Formula & Space group & Case & Theory & Result \\
\hline
MnCr2Se4 & Fd-3m & neutral O interstitial, 28-atom cell & r2SCAN0 & theoretical largest eigenvalue gap in the neighborhood of the Fermi level 1.786 eV; theoretical highest occupied to lowest unoccupied eigenvalue gap 1.786 eV; total spin magnetic moment of the cell 44 μB; highest spin magnetic moment among all atomic sites 4.505 μB \\
Zn2HgCdS4 & Pm, No. 6 & neutral cadmium antisite on the zinc site (site 2 of 2), 32 atoms per supercell & sX-LDA & theoretical largest eigenvalue gap in the neighborhood of the Fermi level 1.539 eV; theoretical highest occupied to lowest unoccupied eigenvalue gap 1.539 eV \\